First-principles data

crystal, system, functional, remark, result
hydrogen–platinum neutral-atom pair in isolation, "lowest-energy state found, with respect to the isolated atoms", scalar-relativistic r2SCAN, not checked against measurements, potential energy of interaction with the atoms 0.3 Å apart 517.9 eV; potential energy of interaction with the atoms 0.35 Å apart 356.3 eV; potential energy of interaction with the atoms 0.4 Å apart 251.7 eV
molybdenum–tin neutral-atom pair in isolation, "lowest-energy state found, with respect to the isolated atoms", scalar-relativistic CCSD(T), not checked against measurements, potential energy of interaction with the atoms 1.6 Å apart 20.49 eV; potential energy of interaction with the atoms 1.8 Å apart 7.715 eV; potential energy of interaction with the atoms 2 Å apart 2.078 eV; potential energy of interaction with the atoms 2.2 Å apart -0.213 eV; potential energy of interaction with the atoms 2.4 Å apart -1.087 eV
germanium–lead neutral-atom pair in isolation, "lowest-energy state found, with respect to the isolated atoms", scalar-relativistic CCSD(T), not checked against measurements, potential energy of interaction with the atoms 0.8 Å apart 581.5 eV; potential energy of interaction with the atoms 0.9 Å apart 356.4 eV; potential energy of interaction with the atoms 1 Å apart 219.4 eV
iron–cesium neutral-atom pair in isolation, "lowest-energy state found, with respect to the isolated atoms", scalar-relativistic ωB97M-V, not checked against measurements, potential energy of interaction with the atoms 0.7 Å apart 671.3 eV; potential energy of interaction with the atoms 0.8 Å apart 413.9 eV; potential energy of interaction with the atoms 0.9 Å apart 254.8 eV; potential energy of interaction with the atoms 1 Å apart 157.4 eV; potential energy of interaction with the atoms 1.1 Å apart 100.0 eV; potential energy of interaction with the atoms 1.2 Å apart 65.62 eV
copper–germanium neutral-atom pair in isolation, "lowest-energy state found, with respect to the isolated atoms", scalar-relativistic MP2, not checked against measurements, potential energy of interaction with the atoms 0.25 Å apart 9551.9 eV; potential energy of interaction with the atoms 0.45 Å apart 1987.1 eV; potential energy of interaction with the atoms 0.5 Å apart 1442.2 eV; potential energy of interaction with the atoms 0.6 Å apart 806.8 eV; potential energy of interaction with the atoms 0.7 Å apart 467.4 eV; potential energy of interaction with the atoms 0.8 Å apart 278.6 eV
phosphorus–vanadium neutral-atom pair in isolation, "lowest-energy state found, with respect to the isolated atoms", scalar-relativistic ωB97M-V, not checked against measurements, potential energy of interaction with the atoms 0.45 Å apart 1001.7 eV; potential energy of interaction with the atoms 0.5 Å apart 747.3 eV; potential energy of interaction with the atoms 0.6 Å apart 445.5 eV; potential energy of interaction with the atoms 0.7 Å apart 284.0 eV; potential energy of interaction with the atoms 0.8 Å apart 178.3 eV; potential energy of interaction with the atoms 0.9 Å apart 108.2 eV
sulfur–lead neutral-atom pair in isolation, "lowest-energy state found, with respect to the isolated atoms", scalar-relativistic ωB97M-V, "not checked against measurements; lacks spin-orbit coupling, which matters here", potential energy of interaction with the atoms 1 Å apart 154.5 eV; potential energy of interaction with the atoms 1.1 Å apart 100.6 eV; potential energy of interaction with the atoms 1.2 Å apart 66.06 eV; potential energy of interaction with the atoms 1.3 Å apart 42.99 eV; potential energy of interaction with the atoms 1.4 Å apart 27.19 eV; potential energy of interaction with the atoms 1.5 Å apart 16.25 eV
hydrogen–nickel neutral-atom pair in isolation, "lowest-energy state found, with respect to the isolated atoms", scalar-relativistic CCSD(T), not checked against measurements, potential energy of interaction with the atoms 0.6 Å apart 29.92 eV; potential energy of interaction with the atoms 0.7 Å apart 15.93 eV; potential energy of interaction with the atoms 0.8 Å apart 8.030 eV; potential energy of interaction with the atoms 0.9 Å apart 3.331 eV; potential energy of interaction with the atoms 1 Å apart 0.511 eV